Computed values

PET-OMat-S (machine-learned potential) predicts that Ag2Pt3CoSc2 in Fmmm, no. 69 (remark: doubtful: the cell and its end members may not have kept one structure) has an E_mix (ref. ScPt2Ag and ScCo2Ag, both P4/mmm) of 3.396 meV atom⁻¹.